Computed values

Within PBE+D3, a neutral Ge vacancy (next to 3 C) in Ge3C in P63mc (32-atom cell) (remark: doubtful) is found to have a density of states within about 0.4 eV of the Fermi level of 0.195 states/eV per atom. Substitutional Hf on the Ta site in orthorhombic TaRe in Cmmm (substitution level 1/16) was studied in PBEsol, where its density of states within about 0.4 eV of the Fermi level equals 0.509 states/eV per atom. Within PBE, tetragonal Mg<sub>4</sub>P<sub>2</sub>Se in P4/mmm is found to have a density of states within about 0.4 eV of the Fermi level of 0.393 states/eV per atom. A neutral Au vacancy defect in orthorhombic AuBeSb in Cmc2<sub>1</sub> (24-atom simulation cell) was studied in PBEsol, where its density of states within about 0.4 eV of the Fermi level equals 0.151 states/eV per atom. monoclinic ordered Hf<sub>0.5</sub>Zr<sub>0.5</sub>MoS<sub>4</sub> in Pm was studied in PBE (remark: doubtful), where its density of states within about 0.4 eV of the Fermi level equals 0.175 states/eV per atom. orthorhombic ordered Mg<sub>0.5</sub>Cd<sub>0.5</sub>Se<sub>0.25</sub>Te<sub>0.75</sub> in Pmmm was studied in PBEsol, where its density of states within about 0.4 eV of the Fermi level equals 0.176 states/eV per atom. Substitutional S on the B site (site 2 of 3) in hexagonal MoB<sub>2</sub> in P6<sub>3</sub>/mmc (substitution level 1/32) was studied in PBE, where its density of states within about 0.4 eV of the Fermi level equals 0.315 states/eV per atom. Within PBEsol, a neutral C vacancy defect (next to 3 Nb and 3 Zr) in rhombohedral Zr<sub>3</sub>NbC<sub>4</sub> in R-3m (32-atom simulation cell) is found to have a density of states within about 0.4 eV of the Fermi level of 0.259 states/eV per atom. Within LDA, Si5C in Imm2 is found to have a density of states within about 0.4 eV of the Fermi level of 0.083 states/eV per atom. trigonal Zr<sub>2</sub>NbC<sub>2</sub>N in P-3m1 was studied in PBEsol, where its density of states within about 0.4 eV of the Fermi level equals 0.272 states/eV per atom. hexagonal LaYRu<sub>6</sub>Si<sub>4</sub> in P6/mmm was studied in revTPSS, where its density of states within about 0.4 eV of the Fermi level equals 0.813 states/eV per atom. Within PW91, rock-salt InN in Fm-3m is found to have a density of states within about 0.4 eV of the Fermi level of 0.022 states/eV per atom. C14 Laves phase TiFe<sub>2</sub> in P6<sub>3</sub>/mmc was studied in r2SCAN (remark: doubtful: the average over energy may be far from the value at the Fermi level itself, and can even change the other way), where its density of states within about 0.4 eV of the Fermi level equals 0.612 states/eV per atom. A neutral Mn vacancy in beta-MnO2 in P42/mnm (24-atom cell) was studied in LDA, where its density of states within about 0.4 eV of the Fermi level equals 0.482 states/eV per atom, its spin polarisation near the Fermi level equals -15.78 %, its net spin moment of the cell equals 3.509 μB and its largest spin moment on one atom equals 2.422 μB. WMoN2 in P3m1 was studied in PBE, where its density of states within about 0.4 eV of the Fermi level equals 0.689 states/eV per atom. The neutral Cu self-interstitial in trigonal Al<sub>2</sub>Cu in P-3m1 (27-atom supercell under +2% (0001) biaxial strain ({111} of the parent cubic lattice)) was studied in PBEsol (remark: doubtful), where its density of states within about 0.4 eV of the Fermi level equals 0.298 states/eV per atom.